Simulation summary

NiSi2 in Fm-3m, H trapped at a vacancy of Si, H next to 1 Ni and 1 Si by r2SCAN → lowest of the three local vibrational mode energies of H (host atoms fixed) 72 meV, second-lowest of the three local vibrational mode energies of H (host atoms fixed) 122 meV, highest H vibrational frequency ħω in the rigid-lattice approximation 187 meV